Calculations on orthorhombic Al1 O4 P1 (P2221) with DD-RSH-CAM yield a calculated band gap of 8.77 eV. When Al1 O4 P1 (phase not stated) is measured, the optical gap is 8.1 eV.

With DFT (r2SCAN), we obtain for Ta3CoB4 (P21/m) a calculated band gap of 0.00 eV.

With hybrid DFT (HSE06), we obtain for rhombohedral Al4 As4 Ca1 Cd7 S8 (R3m) a calculated band gap of 1.66 eV.

Calculations on BiIrO3 (R-3) with r2SCAN+rVV10 yield a calculated band gap of 1.04 eV.

Calculations on monoclinic lithium silver fluoride LiAg2F6 (Pc) with hybrid DFT (HSE06) yield a calculated band gap of 1.66 eV.

With DFT (r2SCAN), we obtain for rhombohedral intermetallic Ti3Ta7V2Cr18 (R3m) a calculated band gap of 0.00 eV.

Calculations on orthorhombic Cu1 P3 S6 Se2 (P21212) with TASK yield a calculated band gap of 1.95 eV.

Calculations on FeSc2TaS6 (Cmc21) with r2SCAN+rVV10 yield a calculated band gap of 0.21 eV.

Calculations on LiHfPtAl (F-43m) with hybrid DFT (HSE06) yield a calculated band gap of 0.00 eV.

With hybrid DFT (HSE06), we obtain for Hf2N2S (P-3m1) a calculated band gap of 1.76 eV.

With DFT (r2SCAN), we obtain for MgSiO3 (P63/mmc) (no spin) a calculated band gap of 3.85 eV. In the lab, MgSiO3 (enstatite, Pbca) shows a band gap of 8.8 eV (300 K, normal-incidence specular reflectance).

With HSEsol, we obtain for orthorhombic tin tungsten oxide SnWO4 (Pnna) a calculated band gap of 1.98 eV. Experiment gives it a band gap of 1.7 eV (α, approximate).

With DFT (r2SCAN), we obtain for calcite-type ScBO3 a calculated band gap of 4.80 eV.

Calculations on cubic intermetallic TaMnCo2 (Fm-3m) with DFT (r2SCAN) yield a calculated band gap of 0.00 eV.

With DFT (r2SCAN), we obtain for monoclinic Ba1 O5 Sb2 Zn1 (C2/c) a calculated band gap of 2.03 eV.

With DFT (r2SCAN), we obtain for orthorhombic Ca4 P2 Se1 (Pnma) a calculated band gap of 1.90 eV.

Calculations on trigonal vanadium molybdenum nitride V6Mo13N20 (P-3) with DFT (r2SCAN) yield a calculated band gap of 0.00 eV.

With hybrid DFT (HSE06), we obtain for O3-type NaCrS2 a calculated band gap of 2.35 eV.

With DFT (r2SCAN), we obtain for Ni2Pd16B3 (C2/m) a calculated band gap of 0.00 eV.

With r2SCAN+rVV10, we obtain for tetragonal manganese zinc gallium phosphide MnZn2Ga2P4 (P-421m) a calculated band gap of 0.59 eV.

Calculations on monoclinic silver gallium zirconium oxide AgGa2ZrO6 (P2/m) with DFT (r2SCAN) yield a calculated band gap of 0.75 eV.

With r2SCAN+U, we obtain for orthorhombic manganese iron fluoride MnFe2F8 (Fmmm) a calculated band gap of 1.25 eV.

Calculations on orthorhombic O2 P2 Sr5 (Ima2) with r2SCAN+rVV10 yield a calculated band gap of 1.63 eV.

With r2SCAN+rVV10, we obtain for alpha-NaFeO2-type SrHfN2 (R-3m) a calculated band gap of 0.59 eV.